Computed values

optB88-vdW gives Al3Mo3NbTa2Ti3 (space group Cmm2, orthorhombic) (remark: doubtful: it includes the strain energy of another functional's geometry) a TiNbMoAl–TiTaMoAl mixing energy (P4mm endmembers as reference) of 0.171 meV atom⁻¹.